First-principles data

r2SCAN+rVV10 with HSE06 band edges run on NiSi2(111)/1L-GaS junction (remark: this method failed a lab check: a barrier's change between two contacts, against spectra) finished: electron Schottky barrier = 0.908 eV, hole Schottky barrier = 2.366 eV
r2SCAN+rVV10 with HSE06 band edges run on I4_1/amd BaCu2O2(100) covered by Pm-3m ScAl3(111) (remark: this method failed a lab check: a barrier's change between two metals on one substrate) finished: electron Schottky barrier = 0.92 eV, hole Schottky barrier = 1.67 eV
r2SCAN with HSE06 band edges run on Sr on Ge(001) finished: electron Schottky barrier = 0.11 eV, hole Schottky barrier = 0.55 eV
r2SCAN with HSE06 band edges run on CaSi/β-Ga2O3(001) metal-semiconductor junction (remark: this method failed its lab check) finished: electron Schottky barrier = 0.06 eV, hole Schottky barrier = 4.13 eV